Simulation summary

Within r2SCAN+rVV10, an isolated slab with 8 metal-atom layers built from bulk ferroelectric Pca21 ZrO₂ in the (101) orientation (polar axis c, 1×2 cell, with 1 × (OH⁻ added on the positive face and H⁺ added on the negative face) per 74 Å² cell) (remark: not checked against measurements; includes the effect of the field from its faces' net charge; the bare film is only metastable) is found to have a H₂O adsorption energy per pair of charges placed on the faces, relative to the clean slab (negative if exothermic) of -3.809 eV. an unsupported 8-cation-layer Hf₀.₅Zr₀.₅O₂ (100) slab cleaved from the tetragonal P42/nmc phase (indexed on a 3.6 × 3.6 × 5.2 Å cell, Hf and Zr in alternate planes, with 3 NH3 taken up on each face per 37 Å² cell) was studied in LDA on r2SCAN+rVV10 geometries (remark: not checked against measurements; the bare film is only metastable), where its [E(slab + n NH₃) − E(bare slab) − n E(NH₃)]/n equals -1.392 eV.